Simulation summary

When a slab cut parallel to the (001) plane of Sr₂CuO₄ (~12 Å thick, indexed on the ordered crystal's axes) is calculated with PBEsol, the lattice parameter a is 3.835 Å, the mean nearest-neighbour distance is 2.086 Å and the vertical distance between the top and bottom atoms is 9.950 Å.

We ran r²SCAN on BaAgAs(11-20) surface in P6₃/mmc (4.6 Å thick film) and found that its electron affinity (EA) is 2.4 eV.

We ran PBE+D3(BJ) on a two-dimensional (2D) nanosheet of h-GaTe (2-layer stack) and found that its energy of cleavage is 0.3 J/m2.

We ran rSCAN on BP in P63/mmc (remark: doubtful: it includes the strain energy of another functional's geometry) and found that its E_f is -0.1 eV/atom. Measurements on BP (cubic, F-43m) find a formation enthalpy of -29 kcal/mol (295 K, from violet phosphorus).

We ran r²SCAN on ordered Sn₀.₆₂₅Si₀.₃₇₅ in P-43m and found that its bulk modulus K is 57 GPa.

We ran LDA on a two-dimensional (2D) nanosheet of CrSiTe₃ in R-3 (1L) and found that its VBM depth below vacuum is 5.3 eV.

We ran PBE+D3 on P substituting for Ge in Sn2CGe in P-4m2 (1 in 8) (remark: doubtful: it includes the strain energy of another functional's geometry) and found that its energy of substitution is -0.5 eV.

We ran PET-OMat-S (machine-learned potential) on MoCoSi(110) surface in F-43m (7.8 Å thick film) and found that its E_surf is 1.9 J/m2.

When a V(Se)× center in ordered SnS₁.₅Se₀.₅ in P3m1 (relative to the pure elements, supercell of 24 atoms) is calculated with PET-MAD-S 1.6+D3(BJ) (machine-learned potential), the E_form is 1.7 eV.

When a N(O) center (next to 2 Mg) in ordered MgCd₀.₅Zn₀.₅SO in Pm (25% N-doped) is calculated with WC, the total magnetic moment per cell is 1 μB and the maximum local spin moment is 0.238 μB.

When a V(Sb)× center (next to 1 Al, 1 Ga and 2 In) in In₄GaAlSb₆ in Pm (relative to the pure elements, supercell of 24 atoms) is calculated with PBE, the E_form is 2.3 eV.

We ran MACE-MPA-0 (machine-learned potential) on TiAl2GaO6 in R3 and found that its average volume per atom is 10 A^3/atom.

We ran PW91 on the (110) surface of HfTiO4 in I41md (9.4 Å film) (remark: doubtful: it includes the strain energy of another functional's geometry) and found that its E_surf is 1.0 J/m2.

When a neutral C interstitial in La2C3 in I-43d (40-atom cell) is calculated with PBEsol, the electronic density of states near the Fermi level (within about 0.4 eV) is 0.508 states/eV per atom.

When WMoO₅(010) surface in Amm2 (3.7 Å thick film) is calculated with vdW-DF2, the calculated band gap Eg is 0.0 eV.

When a V(Se)× center (next to 3 Sb) in a sheet of GeSb₂Se₂Te₂ (supercell of 28 atoms) is calculated with rVV10 (remark: doubtful), the electron affinity (EA) is 5.6 eV.

When ordered Mg₀.₅Cd₀.₅Al₁.₅In₀.₅S₄ in R3m is calculated with PBE, the mh* (harmonic average over directions) is 1.307 m_0 and the E_mix (ref. MgCdIn₄S₈ and MgCdAl₄S₈, both F-43m) is 12.36 meV per atom.

When NbSiC₂(11-20) surface in R3m (8.0 Å thick film) is calculated with PBEsol, the E_surf is 1.9 J/m2.

We ran r²SCAN on a neutral In-on-Ga antisite in In3GaP4 in Cm (32-atom cell) and found that its mean outward relaxation of the nearest neighbours around the defect is 0.126 Å and its greatest distance moved by any host atom is 0.147 Å.

We ran LDA on NiCu₃(11-20) surface in R-3m (3.7 Å thick film) and found that its work function Φ is 4.8 eV.

We ran PBEsol on a slab cut parallel to the (110) plane of AgSe (~10 Å thick, outermost Se replaced by S) and found that its electronic density of states near the Fermi level (within about 0.2 eV) is 0.954 states/eV per atom.

When a slab cut parallel to the (001) plane of MnP (~9 Å thick, outermost P replaced by As) is calculated with PBE, the work function Φ is 4.8 eV.

We ran PBEsol on Ta₃TiZn₂Si₂ in Fmm2 and found that its E_f is -0.2 eV/atom.

When ordered Ta₀.₅Nb₀.₅Te₄ in P422 is calculated with PBEsol (remark: doubtful: the cell and its end members may not have kept one structure), the E_mix (ref. NbTe₄ and TaTe₄, both P4/mcc) is -0.849 meV per atom.

We ran r²SCAN on K₂PtC₂(11-20) surface in P-3m1 (12.7 Å thick film) and found that its calculated direct band gap is 0.425 eV.

We ran PBE+D3(BJ) on a neutral Se-on-S antisite (next to 2 Hf and 1 Ti) in HfTiS2Se2 in Pm (24-atom cell, from the pure elements) and found that its E_form is 0.6 eV.

We ran PBE on a Nᵢ× center in ordered Ta₀.₅Nb₀.₅N in P-6m2 (supercell of 32 atoms) and found that its greatest distance moved by any host atom is 0.624 Å.

When a sheet of Ga2TeSe in P3m1 (2 layers) is calculated with PBE+D3(BJ), the mean nearest-neighbour distance is 2.518 Å, the vertical distance between the top and bottom atoms is 12.88 Å and the mean spacing of neighbouring layers is 7.848 Å.

We ran PBE on an Au(Ag) center in fcc Ag (1/27 substitution) (remark: doubtful) and found that its electronic density of states near the Fermi level (within about 0.4 eV) is 0.287 states/eV per atom.

We ran LDA on a two-dimensional (2D) nanosheet of TaSSe in R3m (2-layer stack) and found that its electronic density of states near the Fermi level (within about 0.2 eV) is 0.787 states/eV per atom.

We ran LDA on the (11-20) surface of Ga2PSb in R3m (8.1 Å film) and found that its mean nearest-neighbour distance is 2.398 Å, its slab thickness d between the centres of the outermost atoms is 7.150 Å and its smallest interatomic separation is 2.315 Å.

We ran PBEsol on a Ta(Mg)× center in MgTaNbO₆ in P-42₁m (supercell of 36 atoms) (remark: doubtful: the moment doesn't fit the electron count, so bands are partly filled on this k-mesh) and found that its total magnetic moment per cell is 2.053 μB and its maximum local spin moment is 0.374 μB.